Calculated properties

Calculations on tetragonal LiCuSc2S4 (space group I-42m) with HSE12 (remark: doubtful) yield a mh* (harmonic average over directions) of 2.116 m_0.
Calculations on tetragonal Sn2Pb4SiO8 (space group I-4m2) with DFT-r2SCAN yield a mh* (harmonic average over directions) of 0.864 m_0 and an ω_max(Γ) of the simulation cell of 833.7 cm⁻¹.
With rSCAN, we obtain for hexagonal NaGaGe (space group P63/mmc) (remark: doubtful) a mh* (harmonic average over directions) of 0.102 m_0.
With PBEsol+D3(BJ), we obtain for triclinic BeCu2SnSeS3 (space group P1) a mh* (harmonic average over directions) of 0.311 m_0.